Simulation summary

Task: estimate the OFR2 result for SnCuAu2 (P4/mmm).
Answer: calculated electronic band gap 0.00 eV

Task: estimate the TM result for TiZrSr2O6 (P4/mmm).
Answer: calculated electronic band gap 1.95 eV

Q: What does sX-LDA give for Ga2CdAsPO7 (R3)?
A: The calculated electronic band gap is 3.36 eV.

Task: estimate the DFT-HSE06 result for Mn2FePd9 (P-3m1) (on the lattice of Mn2FeNi9).
Answer: calculated electronic band gap 0.00 eV

Task: estimate the evGW@r²SCAN result for MoLi2Te4 (I-42m) (at 1 GPa).
Answer: calculated electronic band gap 1.12 eV

Q: What does BLYP+D3(BJ) give for Ga7InTe2Se6 (P3m1) (at 4 GPa) (remark: doubtful: the gap is so narrow that the bands may be crossed or inverted)?
A: The calculated electronic band gap is 0.07 eV.

Task: estimate the HSE06+D3(BJ) result for C25H23NO (C2).
Answer: calculated electronic band gap 2.65 eV

Q: What does GLLB-SC give for BiHgSrNa (F-43m) (-4.5% biaxial strain in the (001) plane, other dimensions held)?
A: The calculated electronic band gap is 0.90 eV.